{"formula": "a-SiO2 slab with 4.1 surface OH per nm²", "case": "reaction O-[C3H9Si]* + Hf(NEtMe)4 → O-Hf(NEtMe)3* + [C3H9Si]NEtMe (Hf(NEtMe)4 = tetrakis(ethylmethylamido)hafnium) at a full inhibitor layer of (dimethylamino)trimethylsilane (bound by SiMe3(NMe2) + H* → SiC3H9* + C2H7N; 2.8 per nm²), 1.45 nm² cell, gas at 10 Pa", "xc": "transition-state theory on ωB97M-V//r2SCAN+rVV10", "remark": "not checked against measurements; a higher saddle may lie on the way; from a constrained structure, not a true saddle; one patch of a glass that a learned potential made; the slab has a lower form; with estimated vibrations", "log10 of the first-order rate constant for reaction of the adsorbed species, in s⁻¹, at 250 °C": -15.8}
{"formula": "amorphous WO3 with 4.1 OH/nm² (model of the native oxide on W)", "case": "reaction O-H* + RuO4 → O-RuO3(OH)*, 1.46 nm² cell, gas at 10 Pa", "xc": "transition-state theory on optB88-vdW//r2SCAN+rVV10", "remark": "r2SCAN+rVV10 missed its lab check on sticking probabilities; a lower path may exist; one patch of a glass that a learned potential made; with estimated vibrations", "log10 of the first-order rate constant for reaction of the adsorbed species, in s⁻¹, at 250 °C": 0.3}
{"formula": "OH/NH-covered β-Si3N4(0001), with 6.0 OH nm⁻² and 6.0 NH nm⁻²", "case": "reaction O-H* + HfCp(NMe2)3 → O-Hf(NMe2)3* + CpH (HfCp(NMe2)3 = (cyclopentadienyl)tris(dimethylamido)hafnium), 1.50 nm² cell, gas at 10 Pa", "xc": "transition-state theory on rev-vdW-DF2//r2SCAN+rVV10", "remark": "this method missed its lab check on sticking probabilities; an approximate top, which may be no true saddle; the slab has a lower form; with estimated vibrations", "log10 of the first-order rate constant for reaction of the adsorbed species, in s⁻¹, at 250 °C": 1.6}
{"formula": "bare (111) face of copper", "case": "reaction RuO4 → RuO3* + O* at a full inhibitor layer of benzenethiol (bound by PhSH → C6H5S* + ½ H2; 5.4 per nm²), less one molecule per cell,, 1.48 nm² cell, gas at 10 Pa", "xc": "transition-state theory on optB88-vdW//r2SCAN+rVV10", "remark": "not checked against measurements; from a constrained structure, not a true saddle; the adsorbed precursor is ionized, so this holds only at about one per cell; the inhibitors move aside, over an unknown barrier; the top may be a constrained point on the way into the layer; with estimated vibrations", "log10 of the first-order rate constant for reaction of the adsorbed species, in s⁻¹, at 250 °C": 1.9}
{"formula": "a-Al2O3 slab with 7.2 surface OH per nm²", "case": "reaction Mo(NMe2)4 → Mo(NMe2)3* + NMe2* (with one of the surface's OH pulled off it and onto the Mo in the product's settled form, so that the unit has no bond to the surface; Mo(NMe2)4 = tetrakis(dimethylamido)molybdenum), 1.11 nm² cell, gas at 10 Pa", "xc": "transition-state theory on HSE06-D3(BJ)//r2SCAN+rVV10", "remark": "r2SCAN+rVV10 missed its lab check on sticking probabilities; a higher saddle may lie on the way; a lower, reacted state exists; a structure isn't fully relaxed; crowded by its periodic images; one patch of a glass that a learned potential made; other bonds change too; the slab has a lower form; with estimated vibrations", "log10 of the first-order rate constant for reaction of the adsorbed species, in s⁻¹, at 250 °C": 0.5}
{"formula": "model native oxide of Cu: Cu2O(100), bridging OH coverage 5.6 per nm²", "case": "reaction O-[C4H12NSi]* + MoCl5 → O-MoCl4* + [C4H12NSi]Cl at a full inhibitor layer of bis(dimethylamino)dimethylsilane (bound by SiMe2(NMe2)2 + H* → SiC4H12N* + C2H7N; 1.4 per nm²), 1.43 nm² cell, gas at 10 Pa", "xc": "transition-state theory on HSE06-D3(BJ)//r2SCAN+rVV10", "remark": "not checked against measurements; its electronic state is in doubt; with estimated vibrations", "log10 of the first-order rate constant for reaction of the adsorbed species, in s⁻¹, at 400 °C": -4.2}
{"formula": "bare (0001) face of ruthenium", "case": "reaction Ru(acac)2(CO)2 → Ru(acac)2(CO)* + CO* (Ru(acac)2(CO)2 = bis(acetylacetonato)dicarbonylruthenium), 1.57 nm² cell, gas at 10 Pa", "xc": "transition-state theory on optB88-vdW//r2SCAN+rVV10", "remark": "r2SCAN+rVV10 missed its lab check on sticking probabilities; the adsorbed molecule has a nearly broken bond", "log10 of the first-order rate constant for reaction of the adsorbed species, in s⁻¹, at 250 °C": 8.7}
{"formula": "a-HfO2 slab with 6.7 surface OH per nm²", "case": "reaction O-[C3H9Si]* + Hf(NMe2)4 → O-Hf(NMe2)3* + [C3H9Si]NMe2 (Hf(NMe2)4 = tetrakis(dimethylamido)hafnium) at a full inhibitor layer of hexamethyldisilazane (bound by SiMe3(NHSiMe3) + H* → SiC3H9* + SiC3H11N; 2.5 per nm²), less one molecule per cell,, 1.19 nm² cell, gas at 10 Pa", "xc": "transition-state theory on optB88-vdW//r2SCAN+rVV10", "remark": "not checked against measurements; from a constrained structure, not a true saddle; one patch of a glass that a learned potential made; other bonds change too; with estimated vibrations", "log10 of the first-order rate constant for reaction of the adsorbed species, in s⁻¹, at 250 °C": -2.5}
{"formula": "bare (110) face of tungsten", "case": "reaction [C2H5O]* + Ru(EtCp)2 → EtCp* + [C2H5O]Ru(EtCp) (Ru(EtCp)2 = bis(ethylcyclopentadienyl)ruthenium) at a full inhibitor layer of ethanol (bound by EtOH → C2H5O* + ½ H2; 6.7 per nm²), less one molecule per cell,, 1.48 nm² cell, gas at 10 Pa", "xc": "transition-state theory on optB88-vdW//r2SCAN+rVV10", "remark": "not checked against measurements; an inhibitor lifts off the surface, over an unknown barrier; from a constrained structure, not a true saddle; includes a rearrangement of the surface; the reference layer relaxed to a lower form; the top may be a constrained point on the way into the layer; with estimated vibrations", "log10 of the first-order rate constant for reaction of the adsorbed species, in s⁻¹, at 250 °C": -15.2}
{"formula": "native oxide of molybdenum, modeled as amorphous MoO3 with 4.1 OH per nm²", "case": "reaction HfCp2Me2 → Hf(C5H5)2Me* + Me* (HfCp2Me2 = bis(cyclopentadienyl)dimethylhafnium), 1.46 nm² cell, gas at 10 Pa", "xc": "transition-state theory on HSE06-D3(BJ)//r2SCAN+rVV10", "remark": "r2SCAN+rVV10 missed its lab check on sticking probabilities; an upper limit; from a constrained structure, not a true saddle; one patch of a glass that a learned potential made; with estimated vibrations", "log10 of the first-order rate constant for reaction of the adsorbed species, in s⁻¹, at 250 °C": 2.3}
{"formula": "bare TiN(100)", "case": "reaction [C2H3O2]* + Ru(PhEt)(Et-chd) → [C2H3O2]Ru(PhEt)* + Et-chd (Ru(PhEt)(Et-chd) = (1-ethyl-1,4-cyclohexadiene)(ethylbenzene)ruthenium) at a full inhibitor layer of acetic acid (bound by AcOH → C2H3O2* + ½ H2; 5.6 per nm²), 1.78 nm² cell, gas at 10 Pa", "xc": "transition-state theory on optB88-vdW//r2SCAN+rVV10", "remark": "not checked against measurements; from a constrained structure, not a true saddle; its electronic state is in doubt; with estimated vibrations", "log10 of the first-order rate constant for reaction of the adsorbed species, in s⁻¹, at 250 °C": -35.1}
{"formula": "bare (110) face of molybdenum", "case": "reaction [C4H9S]* + Ru(EtCp)2 → EtCp* + [C4H9S]Ru(EtCp) (Ru(EtCp)2 = bis(ethylcyclopentadienyl)ruthenium) at a full inhibitor layer of butanethiol (bound by BuSH → C4H9S* + ½ H2; 5.9 per nm²), less one molecule per cell,, 1.54 nm² cell, gas at 10 Pa", "xc": "transition-state theory on optB88-vdW//r2SCAN+rVV10", "remark": "not checked against measurements; a structure isn't fully relaxed; from a constrained structure, not a true saddle; with estimated vibrations", "log10 of the first-order rate constant for reaction of the adsorbed species, in s⁻¹, at 250 °C": -35.0}